Calculated properties

## C12H14ClN5O4 in P-1
r2SCAN+rVV10 results
calculated least direct gap: 3.13 eV

## CsTlGa2Cl8 in R-3
HSE06 results
calculated least direct gap: 5.44 eV
calculated band gap with spin-orbit coupling: 5.23 eV
calculated least direct gap with spin-orbit coupling: 5.28 eV

## Sr2ZnCoO2S2 in P3m1
HSE06 results
calculated least direct gap: 3.51 eV

## Cs2Ru(NO)Cl5·2H2O in P21/c
HSE06 results
calculated least direct gap: 3.47 eV
calculated band gap with spin-orbit coupling: 3.45 eV

## TaAgO3 in R-3
HSE06 results
calculated least direct gap: 4.01 eV
calculated band gap with spin-orbit coupling: 3.91 eV
calculated least direct gap with spin-orbit coupling: 3.96 eV

## GaNa3Se3 in P21/c
r2SCAN+rVV10 results
calculated least direct gap: 2.87 eV

## C18H16ClNO in P21
r2SCAN+rVV10 results
calculated least direct gap: 3.40 eV

## TiRb2Se2S in P-1
HSE06 results
calculated least direct gap: 2.22 eV
calculated band gap with spin-orbit coupling: 2.19 eV

## Bi2ZnCa2 in Cmc21
HSE06 results
calculated least direct gap: 0.43 eV
calculated band gap with spin-orbit coupling: 0.00 eV

## CuScSnTe3 in Pnma
HSE06 results
calculated least direct gap: 1.34 eV
calculated band gap with spin-orbit coupling: 0.62 eV
calculated least direct gap with spin-orbit coupling: 1.12 eV

## Ru2MgSrO8 in P-3m1
r2SCAN results
calculated least direct gap: 1.22 eV

## C10H9CdNO8 in P-1
HSE06 results
calculated least direct gap: 4.17 eV
calculated band gap with spin-orbit coupling: 4.12 eV

## Nb3YS6 in P63/mcm
HSE06 results
calculated least direct gap: 1.43 eV
calculated band gap with spin-orbit coupling: 0.85 eV

## TlH3Se in P21/c
HSE06 results
calculated least direct gap: 2.96 eV
calculated band gap with spin-orbit coupling: 2.57 eV
calculated least direct gap with spin-orbit coupling: 2.69 eV

## UBeBa2S5 in Cmc21
HSE06 results
calculated least direct gap: 2.02 eV

## Ga3Cs in I-4m2
r2SCAN results
calculated least direct gap: 0.53 eV

## CaBi2F8 in I4/mmm
HSE06 results
calculated least direct gap: 5.37 eV
calculated band gap with spin-orbit coupling: 4.54 eV
calculated least direct gap with spin-orbit coupling: 4.77 eV

## TlFr2SbI6 in Fm-3m
HSE06 results
calculated least direct gap: 0.98 eV
calculated band gap with spin-orbit coupling: 0.29 eV
calculated least direct gap with spin-orbit coupling: 0.29 eV

## C13H13ClN4O6 in P-1
HSE06 results
calculated least direct gap: 3.42 eV
calculated band gap with spin-orbit coupling: 3.39 eV

## C13H17NO3 in P-1
HSE06 results
calculated least direct gap: 4.01 eV
calculated band gap with spin-orbit coupling: 3.85 eV

## RhLiNa2O4 in P2/m
r2SCAN results
calculated least direct gap: 1.07 eV

## Rb3Pm2HoSe6 in C2/m
HSE06 results
remark: 4f levels left out
calculated least direct gap: 3.13 eV

## NpPb3Li2S6 in C2/m
r2SCAN results
calculated least direct gap: 1.29 eV
calculated band gap with spin-orbit coupling: 1.05 eV

## AuK2Sb in Cmcm
HSE06 results
calculated least direct gap: 1.59 eV
calculated band gap with spin-orbit coupling: 1.38 eV
calculated least direct gap with spin-orbit coupling: 1.51 eV

## V3O2F5 in Immm
r2SCAN+U results
calculated least direct gap: 0.99 eV

## AmBeRbF6 in P21/m
HSE06 results
calculated least direct gap: 3.82 eV

## NiV2O10Se2 in P-1
HSE06 results
calculated least direct gap: 3.42 eV

## Cs2MnGaS4 in Fddd
HSE06 results
calculated least direct gap: 1.11 eV

## MoTiRb2N4 in I-4
r2SCAN results
calculated least direct gap: 1.84 eV

## C5H9NO6S in P-1
HSE06 results
calculated least direct gap: 4.59 eV
calculated band gap with spin-orbit coupling: 4.45 eV

## BiDyNa2S4 in P2/m
HSE06 results
remark: 4f levels left out
calculated least direct gap: 2.89 eV

## C7H10O5 in P21
HSE06 results
calculated least direct gap: 5.97 eV
calculated band gap with spin-orbit coupling: 5.96 eV